Calculated properties

gas-phase dissociative ionization e⁻ + PCl2(SMe) → PCl2⁺ + SMe + 2 e⁻ | ωB97M-V//ωB97X-D3(BJ) (remark: not checked against measurements) | thermochemical onset at 0 K: 11.17 eV
reaction Al(CH3CH(CH2)CH3)* + H* → Al* + CH3CH(CH3)CH3* on Al-terminated RuAl(100) | rev-vdW-DF2 (remark: this method puts whole depositions too far uphill) | ΔE of reaction with adsorbates at infinite separation: -0.37 eV
V_O in a-In-Ga-Zn-O (In:Ga:Zn = 2:1:3), N = 162 atoms, sample 4 | HSE06 + transition-state theory with r²SCAN prefactors (remark: a learned potential made the glass; not checked against measurements; corrected for the glass's own relaxation) | activation energy of the defect diffusion coefficient, charge +2, 100–400 °C: 1.60 eV | log10 of the diffusion prefactor in cm²/s (charge +2, 100 to 400 °C): -0.8
process NH$_3$ + Si(OH)$_3$(N(SiH$_3$)$_2$) → Si(OH)$_3$(NH$_2$) + SiH$_3$(NHSiH$_3$) in the aqueous phase, pure water as a continuum only, non-dissociated solutes at 1 mol/L | ωB97M-V/SMD//B3LYP-D4 (remark: checked against only a few measurements) | ΔG of reaction (25 °C): 4.7 kJ/mol | electronic energy difference ΔE$_{el}$ (products minus reactants): 16.3 kJ/mol
subsurface interstitial B under the Al/Sc-terminated Al3Sc(111) surface, 1.1 B atoms/nm², most stable site 2.15 to 4.3 Å deep | rev-vdW-DF2 (remark: this method missed its lab check on pure metals; a host atom moved far off its site) | E$_{abs}$(B) vs. BH$_3$(g) − 3/2 H$_2$(g) (exothermic if < 0): 0.05 eV | E − E(B on surface): 0.41 eV
*HCHO → *CH$_2$ + *O on Ir(111) predosed with fluorine to 13.6 atoms nm⁻², in-plane cell area 1.03 nm² | harmonic transition-state theory on r²SCAN+rVV10//rev-vdW-DF2 (remark: the same calculation in rev-vdW-DF2 missed its lab check on clean surfaces' barriers; the barrier may be too high, as the path starts above the reactants' lowest state) | lg(k$_{fwd}$/s⁻¹) at 200 °C: -4.9 | lg(k$_{fwd}$/s⁻¹) at 300 °C: -1.9 | lg(k$_{fwd}$/s⁻¹) at 400 °C: 0.3 | log10 of the reverse rate constant in s⁻¹ at 300 °C, per site at unit coverages: 10.7
Rh in Fm-3m, interstitial I, another low site, I takes a site of Rh and pushes that atom out, I next to 9 Rh, host Rh displaced off the lattice sites, 0.56 Å from the nearest ideal Rh site | DFT-r2SCAN | lowest of the three local vibrational mode energies of I (host atoms fixed): 20 meV | I LVM energy (middle of 3 modes, fixed host): 20 meV | highest of the three localised-mode energies of iodine (frozen host): 30 meV
gas-phase dissociative electron attachment e⁻ + Mg(iPr)Cl → Mg(iPr)⁻ + Cl | ωB97M-V//ωB97X-D3(BJ) (remark: not checked against measurements) | thermochemical onset at 0 K: 3.98 eV
W-doped Ti(0001) (one substitutional dopant, site 4.5 Å below the surface) | RPBE on rescaled rev-vdW-DF2 geometries (remark: the same calculation in rev-vdW-DF2 missed its lab check on pure metals; magnetic, but relaxed without spin) | substitution energy E$_{sub}$ (W on the Ti site, elemental solid reference states): 0.69 eV
gaseous P(SH)⁺, doublet, cation of: (sulfanyl)phosphorus | ωB97X-D3(BJ) | stockholder (Hirshfeld) charge on P: 0.56 e | total Hirshfeld charge of the mercapto group: 0.44 e | integrated spin density on the P atom (Hirshfeld partitioning): 0.89 | Hirshfeld spin population on the sulfanyl ligand: 0.11
ScAl7N8 in Cm, Ni on Al's site, an ordered alloy, on the 2a site with 4 N neighbours at a mean 1.91 Å | DFT-HSE06 (remark: this method missed its lab check) | lower end of the stable charge-state range: -2 e
Si(CH3)3Cl/TiN(100) (clean surface), not dissociated, surface concentration 0.86E14 cm-2 | r²SCAN+rVV10 (remark: this method missed its lab check; at best metastable, as a reacted form is lower in r2SCAN+rVV10) | E$_{ad}$ (negative values indicate attraction to the surface): -0.70 eV
wurtzite ZnO in P63mc, C on O's site, charge -1, spin 1/2, about C1 symmetry, nucleus: C with 4 Zn at 1.95 to 1.97 Å, part of the defect and with the most spin | r²SCAN on HSE06 geometries | spin density integrated over the atom's Voronoi cell: 0.592 electrons
GaAs (gallium arsenide) in #216, ordered alloy with Zn on 1 of 8 Ga sites, Ga$_7$ZnAs$_8$ (F$\bar{4}$3m), uncharged cell, pure shear stress on (111) along [11$\bar{2}$], other stresses zero | RPBE | shear force per unit deformed area at 42% shear strain: 4.88 GPa
amorphous SiCN:H dielectric whose H atomic fraction is 39% (represented by Si$_{36}$N$_{22}$C$_{28}$H$_{54}$), reaction Si-C + HCl → Si-Cl + H-C of one molecule with one Si-C bond, site-averaged over 3 representative bonds | r²SCAN on r²SCAN+rVV10 geometries (remark: the same calculation in r2SCAN+rVV10 missed its lab check on reaction energies; the glass is a bond-switching model; many such bonds gave no path) | reaction energy ΔE referenced to the isolated molecule and the bare glass, negative if favorable: 0.64 eV
cubic TaC (tantalum carbide) in #225, Ru diffusion by exchange with a vacancy, substitutional on the C site, paired with V_C | PBEsol on r²SCAN geometries (remark: not checked against measurements; activation energies built on it missed their lab check) | activation energy for migration in three dimensions: 2.73 eV | highest transition-state energy among the impurity hops, referenced to the ground-state impurity–vacancy complex: 1.54 eV